Computed values

O vacancy in the vicinity of the a-SiO<sub>2</sub>/a-La<sub>2</sub>O<sub>3</sub> interface, layer: amorphous SiO<sub>2</sub>, distance from interface 1: 4.4 Å, bonded atoms: 2 Si by HISS (remark: one site in one model; includes a wider rearrangement of the stack; not converged with the cell's size; an unsure charge correction; the same calculation in HSE06 missed its lab check) -> (+2/+1) charge transition level above the a-La<sub>2</sub>O<sub>3</sub> VBM 2.57 eV, (+1/0) charge transition level above the a-La<sub>2</sub>O<sub>3</sub> VBM 3.15 eV